Calculated properties

| Formula | Symmetry | System | Functional | Remark | Result |
|---|---|---|---|---|---|
| InP | - | Mg–Se defect pair (Mg_In–Se_P), charge 0, atom: Mg with 3 P at 2.49 Å and 1 Se at 2.63 Å, part of the defect | r2SCAN | - | ground-state q_Bader(Mg) 1.55 e |
| MoCl₅ adsorbate on the clean (111) surface of palladium | - | coverage 0.95 per nm², intact | rev-vdW-DF2 | - | closest bonding distance of adsorbate Mo to surface Pd 2.66 Å |
| reaction Pt(CH3)3(Cp)* → Pt(CH3)2(Cp)* + CH3* on Si-terminated PtSi(011) (axes b < a < c) precovered with 5.7 I per nm² | - | 1.58 nm² cell | r2SCAN+rVV10//rev-vdW-DF2 | the same calculation in rev-vdW-DF2 missed its lab check on clean surfaces' barriers; the surface itself rearranges; it binds differently on the clean surface | ΔEa,app (covered − clean), with gas-phase reference states 1.30 eV |
| amorphous In-Zn oxide (In:Zn = 1:3) | - | O atom (bonded to 1 In and 3 Zn; 2.93 Å from the defect) at interstitial H (charge +1; as a hydroxyl; nearest metals Zn at 2.4 Å, Zn at 2.5 Å, In at 2.6 Å, In at 2.7 Å and In at 2.7 Å) | HSE06 on r2SCAN geometries | such values missed their lab check; a learned potential made the glass | oxygen-17 quadrupolar coupling C_Q 3.44 MHz |
| bare Mo(110) | - | band of the rock of CH3 bonded to C (the 2nd highest in wavenumber of 3 such; one mode per cell) at the reacting site after the step AlMe2(OiPr) → AlMe(OiPr)* + Me*, 1.1 nm² cell | r2SCAN+rVV10 | such values missed their lab check in r2SCAN+rVV10; the product may have lower forms | ω_harm 1107 cm⁻¹ |
| rutile GeO2 | P42/mnm | Ru on Ge's site, charge +1, spin 3/2, about D2h symmetry, nucleus: O with 2 Ge at 1.90 to 1.95 Å and 1 Ru at 1.91 Å, 1.91 Å from the atom with the most spin, mean of 4 alike | HSE06 | - | atomic p spin population ρp (PAW sphere) 0.103 electrons |
| TaN | P-6m2 | Mn migration by the vacancy mechanism, on N's site, paired with a vacancy of N, rich limits set by the pure elements or spontaneous vacancies, ignoring other compounds | PBEsol on r2SCAN geometries | the same calculation in r2SCAN missed its lab check; diffusion in real samples may be far faster | Ta-rich activation energy for diffusion via equilibrium vacancies 5.27 eV; N-rich activation energy for diffusion via equilibrium vacancies 7.94 eV |
| AlN | - | Ga–vacancy defect pair (Ga_Al–V_N), charge -2, spin 1/2, about Cs symmetry, nucleus: Ga with 3 N at 2.03 to 2.06 Å, part of the defect, 2.75 Å from the atom with the most spin | DD-PBE0 on HSE06 geometries | the isotropic part lacks core polarization | gallium-69 contact hyperfine constant -75.1 MHz; anisotropic part (A∥ − a_iso)/2 of the ⁶⁹Ga hyperfine interaction -8.96 MHz |
| Ga-Zn-O in the amorphous phase (Ga:Zn at. ratio 1:5) | - | Zn atom (bonded to 4 O at 1.95 to 2.08 Å) (the higher in coupling of 2 such), defect-free, quenched sample 5 | HSE06 on r2SCAN geometries | such values missed their lab check; a learned potential made the glass | ⁶⁷Zn NQCC (C_Q) 20.0 MHz |
| amorphous In-Ga-Zn-O (In:Ga:Zn = 2:1:3) | - | O atom (bonded to 3 Zn; 3.03 Å from the defect) at an O vacancy holding one H (charge -1; as H on metal; the missing O was bonded to 2 In and 2 Zn; nearest metals Zn at 1.5 Å, In at 1.7 Å, Zn at 2.1 Å, In at 2.5 Å and In at 3.5 Å) | r2SCAN | such values missed their lab check; a learned potential made the glass; it may ionize in a larger cell; metals trap two of the electrons, and in HSE06 such forms are almost never as stable as charge +1 | oxygen-17 quadrupolar coupling C_Q 4.63 MHz; EFG tensor asymmetry 0.43 |
| Br-doped 2H-WSe₂ (P63/mmc) with 1% of Se sites substituted (3.2×10²⁰ cm⁻³) | - | bulk layered crystal, periodic array of neutral dopants, at the undoped r2SCAN+rVV10 lattice, no spin-orbit coupling | TASK on r2SCAN+rVV10 geometries | not checked against measurements; its carriers are neither clearly free nor bound | valence-band shift ΔEv relative to the undoped crystal, aligned at the host cores -0.015 eV; unfolded spectral weight of the valence band maximum 99 %; Br share of the VB edge 0.1 %; energy of the minority-spin valence band edge relative to the majority-spin edge 0.010 eV |
| α-cristobalite SiO₂(101) with 4.9 Q³ silanols/nm² | - | surface O atom (bonded to H and Si, and to Ni of the adsorbate; donating an H bond to O; 0.3 Å below the adsorbate-free surface's top heavy atom) beside the adsorbed product of the step Ni(CO)4 → Ni(CO)3* + CO, coverage 0.61 per nm² | r2SCAN ΔSCF on r2SCAN+rVV10 geometries | its lab check passed, but had no case like this; the product may have lower forms | O 1s binding energy (referenced to the vacuum level of the adsorbate-free surface, calibrated to one measured line) 538.82 eV; O 1s binding energy shift relative to the substrate peak 0.85 eV; initial-state term of ΔEB(O 1s) relative to the substrate line 0.74 eV; final-state relaxation term in BE(O 1s) − BE(substrate O 1s) 0.11 eV |